{"compound": "RhNi2Ag3", "space_group": "P4/mmm", "method": "DFT (PBEsol)", "frequency of the lowest Γ-point optical mode (negative values denote imaginary frequencies) [1/cm]": 73.07}
{"compound": "Ba2Cu", "space_group": "I4/mmm", "system": "on the lattice of Ba2Ag", "method": "HISS", "frequency of the lowest Γ-point optical mode (negative values denote imaginary frequencies) [1/cm]": 42.84}
{"compound": "TiO2", "space_group": "I-4", "system": "on the lattice of GeO2", "method": "DFT (PBEsol)", "frequency of the lowest Γ-point optical mode (negative values denote imaginary frequencies) [1/cm]": 29.49}
{"compound": "Rb2SF4Br2", "space_group": "I4/mmm", "method": "vdW-DF3-opt2", "frequency of the lowest Γ-point optical mode (negative values denote imaginary frequencies) [1/cm]": -32.54}